{"compound": "Hg2Sr", "space_group": "P6/mmm, hexagonal", "system": "r2SCAN-relaxed structure", "method": "LAK", "remark": "the lattice has imaginary phonons at 295 K in one or more functionals", "ballistic conductance per unit area across the (0001) plane [×10¹⁵ S/m²]": 0.376, "ballistic conductance per unit area across the (10-10) plane [×10¹⁵ S/m²]": 0.440, "ballistic conductance per unit area across the (11-20) plane [×10¹⁵ S/m²]": 0.428, "ballistic conductance per unit area across the (10-11) plane [×10¹⁵ S/m²]": 0.463}
{"compound": "first transition state in the aqueous cleavage of the Si-Si bond of SiH3-SiH3 (a cluster model of silicon) by F⁻", "system": "3 further explicit waters, etchant at 1 mol/L, associative path; at this point: Si-F forms", "method": "ωB97M-V/SMD//B3LYP-D4", "Wiberg index of the scissile Si–Si bond to the leaving group": 0.99, "charge of the central Si in Knizia's intrinsic atomic orbital scheme [e]": 0.50, "intrinsic atomic orbital (IAO) charge of the departing silicon [e]": 0.36, "Wiberg bond order (WBO) of the forming silicon–fluorine bond": 0.19}
{"compound": "amorphous InGaZnO4 generated with a cooling rate of 270 K/ps", "system": "In atom (bonded to 6 O; 3.24 Å from the defect) at an O vacancy (charge +2; the missing O was bonded to 3 In; nearest metals In at 2.3 Å, In at 2.5 Å, In at 2.7 Å, In at 3.2 Å and Ga at 3.5 Å)", "method": "r²SCAN", "remark": "such values missed their lab check, which had only other elements; a learned potential made the glass", "¹¹⁵In nuclear quadrupole coupling constant (C_Q) [MHz]": 173, "asymmetry ηQ of the quadrupole coupling tensor": 0.10}
{"compound": "the aqueous cleavage of the Hf-N bond of Hf(NH2)3-NHHf(NH2)3 (a cluster model of a nitrogen-rich nitride of Hf) by water", "system": "3 further explicit waters, in pure water, hydrolysis", "method": "ωB97M-V/C-PCM//B3LYP-D4", "remark": "this method missed its lab check; the change with temperature is unreliable; the metal has fewer neighbors than in many solids, so may react far more easily than its film; the metal may hold too few waters; ωB97M-V's barriers on metals are below measured ones; forms with a further bridge, which can be much lower, were left out", "log10 of the per-bond transition state theory rate in s⁻¹ at 80 °C in pure H2O": 3.2, "log10 of the per-bond transition state theory rate in s⁻¹ at 160 °C in pure H2O": 4.9}
{"compound": "aqueous conversion of [Sn(C2H4NO2)(OH)3(H2O)] (distorted octahedral, singlet, ligand bound by 1 amine N and 1 carboxyl O) to [Sn(C2H4NO2)(OH)3] (trigonal bipyramidal, singlet, ligand bound by 1 amine N and 1 carboxyl O)", "system": "balanced by liquid water; ligand, in any protonation state: glycinate", "method": "LC-ωPBE-D3(BJ)/SMD//B3LYP-D4 with no outer waters", "remark": "not checked against measurements", "ΔG°(25 °C) [kJ/mol]": 16.5}
{"compound": "BCl adsorbed on Ru(0001)", "method": "r2SCAN+rVV10//rev-vdW-DF2", "remark": "the same calculation in rev-vdW-DF2 missed its lab check", "energy of formation from BH3(g), HCl(g) and H2(g) [eV]": -2.70}
{"compound": "Bi2Te3-type diindium tritelluride", "space_group": "R-3m, rhombohedral", "system": "r2SCAN-relaxed structure", "method": "r2SCAN + Boltzmann transport with a constant mean free path", "remark": "this method missed its lab check; without dispersion, so weakly bound layers or chains may lie too far apart; the bands' parts of the mean Hall coefficient nearly cancel, so unequal scattering could change even its sign; so anisotropic that a polycrystal's value can lie far from the mean", "apparent carrier concentration from the magnitude of the mean Hall coefficient at 295 K [×10²² cm⁻³]": 0.742, "Hall mobility at 295 K divided by the mean free path in nm [cm²/Vs]": 1.34}
{"compound": "threefold-coordinated Ga with a dangling bond, bonded to two As and one O, near the interface of Al2O3 on the Ga-terminated GaAs(001) surface", "system": "0.8 Å into the GaAs from interface 1, the upper cation-terminated (001) face of GaAs against Al2O3, total charge +1, reaction: Ga-H + H on an anion → bare Ga + H2", "method": "r²SCAN", "remark": "one path at one site in one model; not checked against measurements", "energy of the initial structure minus the summed energies of a lone neutral dangling bond, a gas-phase H2 molecule and a hole at the GaAs VB maximum [eV]": -1.14, "transition state energy (ETS) with respect to the isolated neutral DB, gaseous H2 and a hole at the GaAs valence band edge [eV]": -0.46, "E_final − [E(isolated DB⁰) + E(H2, gas) + E(h⁺ at GaAs VBM)] [eV]": -0.53}
{"compound": "P42/nmc tetragonal ZrO2 containing 12.5% yttrium and 12.5% tantalum on the metal sites", "system": "stress-free, Zr24Y4Ta4O64 SQS supercell, one configuration", "method": "HSE06", "remark": "not checked against measurements", "computed energy band gap (counting any defect levels) [eV]": 5.42}
{"compound": "reaction TiCl* + H* → Ti* + HCl* on Si-terminated C54-TiSi2(111)", "method": "harmonic transition-state theory on RPBE//rev-vdW-DF2", "log10 k_fwd (s⁻¹ per site, unit coverages) at 200 °C": -10.8, "log10 k_fwd (s⁻¹ per site, unit coverages) at 300 °C": -6.6, "log10 k_fwd (s⁻¹ per site, unit coverages) at 400 °C": -3.7, "log10 of the reverse reaction rate per site in s⁻¹ at unit coverages and 300 °C": 10.3}
{"compound": "S at the coincidence interface of Mo(110) with TiN(001)", "system": "one solute atom per 0.84 nm², matched at 12:10 surface cells, rotated by 26.2°, TiN strained by -1.9% and -4.1%", "method": "r²SCAN", "remark": "not checked against measurements; an idealized interface, with no sites tried inside the TiN; the fracture surfaces are metastable", "E_seg^FS, solute from a bulk substitutional site in Mo to the TiN fracture surface (negative = binding) [eV]": -2.52}
{"compound": "gaseous ZnClI", "system": "name: chloroiodozinc", "method": "ωB97M-V without VV10//ωB97X-D3(BJ)", "remark": "not checked against measurements", "isotropic static electronic polarizability [Å³]": 10.9}